- amorphous InGaZnO4 (cooled at 270 K/ps), O atom (bonded to 3 In and 1 Zn at 2.10 to 2.27 Å), defect-free, quenched sample 1: LAK on r2SCAN geometries (remark: such values missed their lab check; a learned potential made the glass) quadrupole coupling C_Q of ¹⁷O -3.04 MHz